DFT results

Within r²SCAN+rVV10, the reaction MoCl5 → MoCl4* + Cl* at a full inhibitor layer of CF3C2H4SH (bound by CF3C2H4SH → C3H4SF3* + ½ H2; 5.6 per nm²), less one molecule per cell, on TiN (100), bare (1.78 nm² cell) is found to have a Bader charge of the reacting Ti atom at the transition state of 1.95 e, a Bader charge of the reacting Mo atom at the transition state of 1.87 e and a Bader charge of the reacting Cl atom at the transition state of -0.69 e.

Bis(1-dimethylamino-2-propoxo)copper adsorbed on a full inhibitor layer of (dimethylamino)trimethylsilane (bound by SiMe3(NMe2) + H* → SiC3H9* + C2H7N; 2.8 per nm²), less one molecule per cell, on amorphous SiO<sub>2</sub> film surface with an areal OH density of 4.1/nm² (1.45 nm² cell, gas at 10 Pa) was studied in transition-state theory on HSE06-D3(BJ)//r²SCAN+rVV10 (remark: not checked against measurements; one patch of a glass that a learned potential made; the slab has a lower form; with estimated vibrations), where its log10 of the equilibrium fractional coverage by the intact molecule, ignoring reactions (250 °C) equals -5.1.

Within transition-state theory on r²SCAN+rVV10, HfCl4 adsorbed on a full inhibitor layer of butyl(dimethylamino)dimethylsilane (bound by SiMe2(nBu)(NMe2) → SiC8H20N* + ½ H2; 1.9 per nm²), less one molecule per cell, on clean (0001) surface of ruthenium (1.57 nm² cell) (remark: not checked against measurements; with estimated vibrations) is found to have a Arrhenius activation energy of molecular desorption (250 °C) of 3.30 eV, a log10 of the prefactor of molecular desorption in s⁻¹ (250 °C) of 17.6, a log10 of the rate constant of molecular desorption in s⁻¹ (150 °C) of -21.7, a log10 of the rate constant of molecular desorption in s⁻¹ (250 °C) of -14.2 and a log10 of the rate constant of molecular desorption in s⁻¹ (350 °C) of -9.1.

Bis(ethylcyclopentadienyl)ruthenium adsorbed on a full inhibitor layer of aniline (bound by aniline + OH* → C6H6N* + H2O; 4.6 per nm²) on HfO<sub>2</sub>(-111) (monoclinic, hydroxylated, terminal OH 2.3/nm², bridging OH 2.3/nm²) (1.31 nm² cell) was studied in transition-state theory on optB88-vdW//r²SCAN+rVV10 (remark: not checked against measurements; with estimated vibrations), where its log10 of the rate constant of molecular desorption in s⁻¹ (150 °C) equals 10.1, its log10 of the rate constant of molecular desorption in s⁻¹ (250 °C) equals 11.7 and its log10 of the rate constant of molecular desorption in s⁻¹ (350 °C) equals 12.7.

The reaction Ru(PhEt)* + H2 → RuH(PhEt)* + H* (with that H on an atom that held the fragment) on amorphous WO3 with 4.1 OH per nm² (a model of tungsten's native oxide), carrying the product of Ru(PhEt)(Et-chd) → Ru(PhEt)* + Et-chd (1.46 nm² cell, gas at 10 Pa) was studied in transition-state theory on HSE06-D3(BJ)//r²SCAN+rVV10 (remark: not checked against measurements; a lower path may exist; its electronic state is in doubt; one patch of a glass that a learned potential made; the precursor's own reaction is doubtful; the product can fall back, so it assumes a further step that takes 1 s), where its log10 of the net rate per site in s⁻¹, ignoring competing reactions (150 °C) equals -8.5, its log10 of the net rate per site in s⁻¹, ignoring competing reactions (250 °C) equals -8.9, its log10 of the net rate per site in s⁻¹, ignoring competing reactions (350 °C) equals -9.3 and its log10 of the net rate per site in s⁻¹, ignoring competing reactions (450 °C) equals -9.5.

MoCl5 adsorbed on (0001)-oriented β-Si<sub>3</sub>N<sub>4</sub> surface functionalized with chlorine at 6.0 atoms/nm² and NH at 6.0 groups/nm² (1.50 nm² cell, gas at 10 Pa) was studied in transition-state theory on optB88-vdW//r²SCAN+rVV10 (remark: not checked against measurements), where its log10 of the equilibrium fractional coverage by the intact molecule, ignoring reactions (250 °C) equals -8.7.

Within r²SCAN+rVV10, dimethylbis(methylcyclopentadienyl)hafnium adsorbed on a full inhibitor layer of butanethiol (bound by BuSH → C4H9S* + ½ H2; 6.1 per nm²) on bare W(110) (1.48 nm² cell) (remark: not checked against measurements) is found to have a molecular adsorption energy (negative if bound) of -0.51 eV.

The reaction [C2H3O2]* + CoCp(CO)2 → [C2H3O2]Co(C5H5)(CO)* + CO (CoCp(CO)2 = dicarbonyl(cyclopentadienyl)cobalt) at a full inhibitor layer of acetic acid (bound by AcOH → C2H3O2* + ½ H2; 6.7 per nm²), less one molecule per cell, on clean (111) surface of copper (1.48 nm² cell, gas at 10 Pa) was studied in transition-state theory on rev-vdW-DF2//r²SCAN+rVV10 (remark: not checked against measurements; its electronic state is in doubt; with estimated vibrations), where its log10 of the net rate per site in s⁻¹, ignoring competing reactions (150 °C) equals -17.5, its log10 of the net rate per site in s⁻¹, ignoring competing reactions (250 °C) equals -14.3 and its log10 of the net rate per site in s⁻¹, ignoring competing reactions (350 °C) equals -12.1.

Within rev-vdW-DF2//r²SCAN+rVV10, the reaction C5H15N2Si* → CH3* + C4H12N2Si* at a full inhibitor layer of tris(dimethylamino)(methyl)silane (bound by SiMe(NMe2)3 → SiC5H15N2* + C2H6N*; 1.3 per nm²) on clean (110) surface of molybdenum (1.54 nm² cell) (remark: r2SCAN+rVV10 missed its lab check on layers' densities and losses; the products may lie far above their lowest places) is found to have a reaction energy (to the adsorbed products) of 0.31 eV.

Within transition-state theory on HSE06-D3(BJ)//r²SCAN+rVV10, the reaction O-H* + Mo(PhEt)2 → O-Mo(PhEt)(PhEt·H)* (Mo(PhEt)2 = bis(ethylbenzene)molybdenum) on OH-terminated wz-CoO(0001), 5.7 bridge-bonded OH per nm², a model for cobalt's native oxide (1.40 nm² cell, gas at 10 Pa) (remark: r2SCAN+rVV10 missed its lab check on sticking probabilities; a lower path may exist; with estimated vibrations) is found to have a log10 of the rate constant of the reaction from the adsorbed state in s⁻¹ (250 °C) of -4.4.

The reaction Ru(tmm)(CO)3 → Ru(tmm)(CO)2* + CO (Ru(tmm)(CO)3 = tricarbonyl(trimethylenemethane)ruthenium) at a full inhibitor layer of butylphosphonic acid (bound by BuPO3H2 + OH* → PC4H10O3* + H2O; 3.4 per nm²) on model native oxide of Mo: a-MoO<sub>3</sub>, 4.1 OH nm⁻² (1.46 nm² cell) was studied in rev-vdW-DF2//r²SCAN+rVV10 (remark: not checked against measurements; from a constrained structure, not a true saddle; one patch of a glass that a learned potential made), where its transition-state energy (relative to the separated reactants) equals 1.90 eV, its activation barrier (from the adsorbed state) equals 2.39 eV and its shift of the transition-state energy by the inhibitor (inhibited less uninhibited surface, each at its best site) equals 1.04 eV.

The reaction MoOCl3* + H2 → MoHOCl2* + HCl on hydroxylated monoclinic ZrO2(-111), with 4.5 bridging OH per nm², carrying the product of O-H* + MoOCl4 → O-MoOCl3* + HCl (1.33 nm² cell) was studied in HSE06-D3(BJ)//r²SCAN+rVV10 (remark: not checked against measurements), where its activation barrier (from the adsorbed state) equals 1.27 eV, its transition-state energy (relative to the separated reactants) equals 1.06 eV, its reaction energy (from the separated reactants to the adsorbed products) equals 0.89 eV, its reaction energy (from the separated reactants to the separated products) equals 1.03 eV and its desorption energy of the gaseous product equals 0.15 eV.

The reaction O-[C3H9Si]* + Hf(NMe2)4 → O-Hf(NMe2)3* + [C3H9Si]NMe2 (Hf(NMe2)4 = tetrakis(dimethylamido)hafnium) at a full inhibitor layer of (dimethylamino)trimethylsilane (bound by SiMe3(NMe2) + H* → SiC3H9* + C2H7N; 2.3 per nm²), less one molecule per cell, on hydroxylated rutile SnO<sub>2</sub> (110) slab with 4.7 terminal OH/nm² and 4.7 bridging OH/nm² (1.29 nm² cell) was studied in r²SCAN+rVV10 (remark: not checked against measurements; from a constrained structure, not a true saddle; other bonds change too; sensitive to the slab's thickness), where its transition-state energy (relative to the separated reactants) equals 1.83 eV and its activation barrier (from the adsorbed state) equals 2.92 eV.

Within transition-state theory on HSE06-D3(BJ)//r²SCAN+rVV10, bis(cyclopentadienyl)ruthenium adsorbed on amorphous Al<sub>2</sub>O<sub>3</sub> with no terminating surface groups (1.11 nm² cell) (remark: not checked against measurements; includes a rearrangement of the surface; one patch of a glass that a learned potential made) is found to have a Arrhenius activation energy of molecular desorption (250 °C) of 1.15 eV, a log10 of the rate constant of molecular desorption in s⁻¹ (150 °C) of 3.5, a log10 of the rate constant of molecular desorption in s⁻¹ (250 °C) of 6.1, a log10 of the rate constant of molecular desorption in s⁻¹ (350 °C) of 7.9 and a log10 of the rate constant of molecular desorption in s⁻¹ (450 °C) of 9.1.

Within r²SCAN+rVV10, the reaction MoO2(acac)2 → MoO2(acac)* + acac* (opening one of the surface's Si-Si bonds; MoO2(acac)2 = bis(acetylacetonato)dioxomolybdenum) on dimerized Si(100)-(2×1) surface saturated with one H atom per dimer atom (2.36 nm² cell) (remark: an unconfirmed saddle) is found to have a lower bound on the transition state's imaginary frequency of 71 cm-1.